PBE gives 1T-HfSe2 (space group P-3m1) (remark: doubtful: the gap is so narrow that the bands may be inverted) a mean electron mass of 0.39 electron masses.